HgCd₂Te₃ (#9) by r2SCAN+D3(BJ) => volume 34.7 Å³ per atom
AgAuIn₃Ni (#139) by DFT (PBEsol) => volume 18.5 Å³ per atom
Cd4ZnHgTe6 (P1) by Stillinger-Weber (force field) => volume 32.9 Å³ per atom
Al₄Ni₂CoIr (#107) by r2SCAN meta-GGA => volume 12.2 Å³ per atom